Calculated properties

| Formula | Symmetry | Method | V/N [Å^3/atom] |
|---|---|---|---|
| HfIn₂Cl₂Br₄ | #12 | DFT (r2SCAN) | 31.4 |